DFT results

Task: estimate the HSE06 hybrid DFT result for BaSrAl4 in Imm2.
Answer: N(E) within ~0.2 eV of E_F 0.118 states/eV per atom